Calculations on Bi2 Cs5 Hg1 [C2/c, No. 15] with r2SCAN+rVV10 yield a V_zz at the Hg nucleus of -42.1 ×10²¹ V/m², an EFG asymmetry (Hg) of 0.61, an abs(C_Q) for Hg of 394 MHz and a highest Hg NQR frequency of 209 MHz.
With r²SCAN, we obtain for Au2 Ca1 Sr2 [P4/mbm, No. 127] a V_zz at the Au nucleus of 6.98 ×10²¹ V/m², an EFG asymmetry (Au) of 0.79, an abs(C_Q) for Au of 92.4 MHz and a highest Au NQR frequency of 50.8 MHz.